DFT results

## ordered Hf₀.₅Zr₀.₅O₂ in Pc, monoclinic, La_Hf-Mg_Hf pair, ordered alloy, lowest-energy configuration for each charge state
HSE06 results
remark: not checked against measurements
hydrostatic strain-induced shift in formation energy for charge state q = -1 at ΔV/V = -1.5%, with E_F at the valence band maximum: 251 meV
hydrostatic strain-induced shift in formation energy for charge state q = -1 at ΔV/V = +1.5%, with E_F at the valence band maximum: -254 meV
ΔE_form (-2% biaxial strain, (001) plane, q = -1, E_F at VBM): 239 meV
ΔE_form (+2% biaxial strain, (001) plane, q = -1, E_F at VBM): -322 meV
ΔE_f (q = -1, E_F = E_VBM) at -1% strain under uniaxial stress along [100]: -46 meV
ΔE_f (q = -1, E_F = E_VBM) at +1% strain under uniaxial stress along [100]: 40 meV

## zinc blende GaAs in F4̄3m, cubic, Sb_Ga defect, ground-state structure at each charge state q
HSE06 results
formation energy relative to the unstrained crystal at -1.5% hydrostatic volume strain, defect charge 0: 144 meV
formation energy relative to the unstrained crystal at +1.5% hydrostatic volume strain, defect charge 0: -140 meV
strain-induced shift in formation energy under -2% in-plane biaxial strain on (001), charge state q = 0: 198 meV
strain-induced shift in formation energy under +2% in-plane biaxial strain on (001), charge state q = 0: -235 meV
change in defect formation energy at -1% strain under uniaxial stress along [110], charge state 0: 40 meV
change in defect formation energy at +1% strain under uniaxial stress along [110], charge state 0: -71 meV

## baddeleyite (ZrO₂), Si_Zr-Ta_Zr pair, ground-state structure at each charge state q
HSE06 results
remark: not checked against measurements
hydrostatic strain-induced shift in formation energy for charge state q = +1 at ΔV/V = -1.5%, with E_F at the valence band maximum: -102 meV
hydrostatic strain-induced shift in formation energy for charge state q = +1 at ΔV/V = +1.5%, with E_F at the valence band maximum: 86 meV
ΔE_form (-2% biaxial strain, (001) plane, q = +1, E_F at VBM): -452 meV
ΔE_form (+2% biaxial strain, (001) plane, q = +1, E_F at VBM): 167 meV
ΔE_f (q = +1, E_F = E_VBM) at -1% strain under uniaxial stress along [100]: -27 meV
ΔE_f (q = +1, E_F = E_VBM) at +1% strain under uniaxial stress along [100]: 21 meV

## corundum (Al₂O₃), Ca_Al-Cl_O pair, ground-state structure at each charge state q
HSE06 results
remark: the supercell may bias an open shell's anisotropy; not checked against measurements
hydrostatic strain-induced shift in formation energy for charge state q = +2 at ΔV/V = -1.5%, with E_F at the valence band maximum: 586 meV
hydrostatic strain-induced shift in formation energy for charge state q = +2 at ΔV/V = +1.5%, with E_F at the valence band maximum: -580 meV
ΔE_form (-2% biaxial strain, (001) plane, q = +2, E_F at VBM): 1364 meV
ΔE_form (+2% biaxial strain, (001) plane, q = +2, E_F at VBM): -928 meV
ΔE_form (-1% strain, uniaxial stress ∥ [100], q = +2, E_F at VBM, most stable orientation): 174 meV
ΔE_form (+1% strain, uniaxial stress ∥ [100], q = +2, E_F at VBM, most stable orientation): -207 meV

## 4H-SiC, Al_Si-Al_Si pair, ground-state structure at each charge state q
HSE06 results
remark: not checked against measurements
hydrostatic strain-induced shift in formation energy for charge state q = -1 at ΔV/V = -1.5%, with E_F at the valence band maximum: 161 meV
hydrostatic strain-induced shift in formation energy for charge state q = -1 at ΔV/V = +1.5%, with E_F at the valence band maximum: -159 meV
ΔE_form (-2% biaxial strain, (001) plane, q = -1, E_F at VBM): 208 meV
ΔE_form (+2% biaxial strain, (001) plane, q = -1, E_F at VBM): -410 meV
ΔE_form (-1% strain, uniaxial stress ∥ [100], q = -1, E_F at VBM, most stable orientation): -81 meV
ΔE_form (+1% strain, uniaxial stress ∥ [100], q = -1, E_F at VBM, most stable orientation): -135 meV

## β-Ga₂O₃ in C2/m, monoclinic, Ca_Ga-Hᵢ pair, ground-state structure at each charge state q
HSE06 results
remark: not checked against measurements
formation energy relative to the unstrained crystal at -1.5% hydrostatic volume strain, defect charge 0: 227 meV
formation energy relative to the unstrained crystal at +1.5% hydrostatic volume strain, defect charge 0: -224 meV
strain-induced shift in formation energy under -2% in-plane biaxial strain on (001), charge state q = 0: 520 meV
strain-induced shift in formation energy under +2% in-plane biaxial strain on (001), charge state q = 0: -507 meV
change in defect formation energy at -1% strain under uniaxial stress along [100], charge state 0: 82 meV
change in defect formation energy at +1% strain under uniaxial stress along [100], charge state 0: -79 meV

## monoclinic HfO₂, Al_Hf-W_Hf pair, ground-state structure at each charge state q
HSE06 results
remark: the supercell may bias an open shell's anisotropy; not checked against measurements
hydrostatic strain-induced shift in formation energy for charge state q = -1 at ΔV/V = -1.5%, with E_F at the valence band maximum: -132 meV
hydrostatic strain-induced shift in formation energy for charge state q = -1 at ΔV/V = +1.5%, with E_F at the valence band maximum: 156 meV
ΔE_form (-2% biaxial strain, (001) plane, q = -1, E_F at VBM): -401 meV
ΔE_form (+2% biaxial strain, (001) plane, q = -1, E_F at VBM): 337 meV
ΔE_f (q = -1, E_F = E_VBM) at -1% strain under uniaxial stress along [100]: 1 meV
ΔE_f (q = -1, E_F = E_VBM) at +1% strain under uniaxial stress along [100]: 5 meV

## wurtzite GaN in P6₃mc, hexagonal, Li_Ga-Mn_Ga pair, ground-state structure at each charge state q
HSE06 results
remark: not checked against measurements
hydrostatic strain-induced shift in formation energy for charge state q = -1 at ΔV/V = -1.5%, with E_F at the valence band maximum: 6 meV
hydrostatic strain-induced shift in formation energy for charge state q = -1 at ΔV/V = +1.5%, with E_F at the valence band maximum: -17 meV
ΔE_form (-2% biaxial strain, (001) plane, q = -1, E_F at VBM): 13 meV
ΔE_form (+2% biaxial strain, (001) plane, q = -1, E_F at VBM): -257 meV
ΔE_form (-1% strain, uniaxial stress ∥ [100], q = -1, E_F at VBM, most stable orientation): -50 meV
ΔE_form (+1% strain, uniaxial stress ∥ [100], q = -1, E_F at VBM, most stable orientation): -80 meV